Within RPBE ΔSCF on r²SCAN+rVV10 geometries, an N atom (bonded to 2 C and Si, and to W of the surface; one of 3 alike) of intact adsorbed SiH(NMe2)3 on bare W(110) (coverage 0.88 per nm²) (remark: its lab check passed, but had no case like this; at best metastable, as a reacted form is lower) is found to have a N 1s binding energy (referenced to the Fermi level, calibrated to one measured line) of 399.29 eV.
Within r²SCAN ΔSCF on r²SCAN+rVV10 geometries, an N atom (in C7H14HfN3; bonded to H, N and Hf; accepting an H bond from O, donating an H bond to O) of the adsorbed product of the step O-Hf(C5H5)(NMe2)2* + N2H4 → O-Hf(C5H5)(NMe2)(NHNH2)* + HNMe2 (earlier: HfCp(NMe2)3 binds at O-H and loses NMe2 as HNMe2) on SiO2(101) (α-cristobalite, single SiOH: 4.9 nm⁻²) (coverage 0.61 per nm²) (remark: its lab check passed, but had no case like this; the product may have lower forms) is found to have an EB(N 1s) (adsorbate-free surface E_vac = 0, calibrated to one experimental line) of 404.56 eV.
Within PBEsol ΔSCF on r²SCAN+rVV10 geometries, an N atom (in C5H16NSi2; bonded to H and 2 Si, and to Al of the surface) of reacted SiMe3(NHSiMe3) (split into C5H16NSi2 (on Al and N) and CH3 (on Al)) on bare AlN(10-10) (coverage 0.59 per nm²) (remark: its lab check passed, but had no case like this; other products may be lower) is found to have an EB(N 1s) (adsorbate-free surface E_vac = 0, calibrated to one experimental line) of 404.01 eV and a N 1s BE shift from the substrate signal of 2.65 eV.
Within HSE06 ΔSCF on r²SCAN+rVV10 geometries, an N atom (in NO; bonded to O, and to 2 Si of the surface) of reacted NO (inserted into a surface Si-Si bond) on H/Si(100)-(2×1) (1 ML, one H per dimer atom) (coverage 0.85 per nm²) (remark: its lab check passed, but had no case like this; other products may be lower; less sure, as electrons probably drifted into a level that the hole pulls down) is found to have an EB(N 1s) (adsorbate-free surface E_vac = 0, calibrated to one experimental line) of 403.99 eV.
Within r²SCAN ΔSCF on HSE06 geometries, an added N atom (bonded to 1 Ga at 1.87 Å and 2 Hf at 1.98 to 2.06 Å; 0.8 Å into the amorphous HfO2 from the interface) at an O vacancy with 2 N in place of 2 O beside it (charge 0; 0.2 Å into the amorphous InGa3Zn2O8 from the interface) in a stack of amorphous HfO2 film on amorphous InGa3Zn2O8 (remark: atoms' shifts narrowly missed their lab check; one small model of the interface; includes a wider rearrangement of the stack; atoms move off their sites) is found to have a core-level N 1s binding energy (on a scale that puts the mean O 1s line of the amorphous HfO2 at 531 eV, calibrated to one measured line of each element) of 396.51 eV.
An N atom (in C2H6N; bonded to 2 C, and to Hf of the surface) of the adsorbed product of the step Ta(NMe2)5 → Ta(NMe2)4* + NMe2* on pristine (-111) facet of m-HfO2 (coverage 0.76 per nm²) was studied in HSE06 ΔSCF on r²SCAN+rVV10 geometries (remark: its lab check passed, but had no case like this; the product may have lower forms), where its EB(N 1s) (adsorbate-free surface E_vac = 0, calibrated to one experimental line) equals 402.18 eV.
An N atom (in a molecule with no bond to the surface; bonded to 2 H and C; accepting an H bond from N, donating 2 H bonds to N) of intact adsorbed (3-aminopropyl)triethoxysilane on β-Si3N4(0001) with 6.0 NH2 and 6.0 NH per nm² (coverage 0.67 per nm²) was studied in PBEsol ΔSCF on r²SCAN+rVV10 geometries (remark: its lab check passed, but had no case like this), where its EB(N 1s) (adsorbate-free surface E_vac = 0, calibrated to one experimental line) equals 402.54 eV and its N 1s BE shift from the substrate signal equals 1.99 eV.
A surface N atom (bonded to 5 Ti, and to Ta of the adsorbate; 0.1 Å above the adsorbate-free surface's top heavy atom) beside intact adsorbed TaF5 on bare TiN(100) surface (coverage 0.86 per nm²) was studied in PBEsol ΔSCF on r²SCAN+rVV10 geometries (remark: its lab check passed, but had no case like this), where its N 1s binding energy (referenced to the Fermi level, calibrated to one measured line) equals 397.83 eV and its N 1s BE shift from the substrate signal equals 0.40 eV.
An N atom (bonded to 3 Si at 1.73 to 1.75 Å; 2.7 Å from the defect's centre; 0.3 Å into the amorphous SiO2 from the interface) at a regular Si-Si bond with added O (charge 0; 1.1 Å into the Si from the interface) in a stack of N-incorporated SiO2 on Si(001) was studied in HSE06 ΔSCF (remark: atoms' shifts narrowly missed their lab check; one small model of the interface), where its N 1s peak position in binding energy (zero at the Si VBM, one-point experimental calibration) equals 397.10 eV.
An N atom (in C12H29N3Ta; bonded to C and Ta) of the adsorbed product of the step O-H* + Ta(NtBu)(NEt2)3 → O-Ta(NtBu)(NEt2)2* + HNEt2 on hydroxylated m-ZrO2(001) slab with 7.5 bridge-bonded OH per nm² of surface (coverage 0.93 per nm²) was studied in PBEsol ΔSCF on r²SCAN+rVV10 geometries (remark: its lab check passed, but had no case like this; the product may have lower forms), where its EB(N 1s) (adsorbate-free surface E_vac = 0, calibrated to one experimental line) equals 401.49 eV.
A surface N atom (bonded to 3 H and Si; donating an H bond to F, donating an H bond to N; 0.5 Å below the adsorbate-free surface's top heavy atom) beside intact adsorbed WF6 on amorphous Si2N2O surface bearing 1.7 NH2, 3.4 OH and 3.4 NH nm⁻² (coverage 0.85 per nm²) was studied in PBEsol ΔSCF on r²SCAN+rVV10 geometries (remark: its lab check passed, but had no case like this; one small patch, and a learned potential made the glass; the surface is metastable, as it has a lower form; a bond of the surface opens), where its EB(N 1s) (adsorbate-free surface E_vac = 0, calibrated to one experimental line) equals 405.88 eV and its N 1s BE shift from the substrate signal equals 3.59 eV.
An N atom (in C8H23N2Si; bonded to H, 2 C and Si) of reacted SiH2(NEt2)2 (turned into C8H23N2Si (with H from the slab, on Ru)) on Ru(0001) with one fcc-bound H atom per top-layer Ru atom (coverage 0.63 per nm²) was studied in r²SCAN ΔSCF on r²SCAN+rVV10 geometries (remark: its lab check passed, but had no case like this; other products may be lower), where its N 1s binding energy (referenced to the Fermi level, calibrated to one measured line) equals 400.88 eV.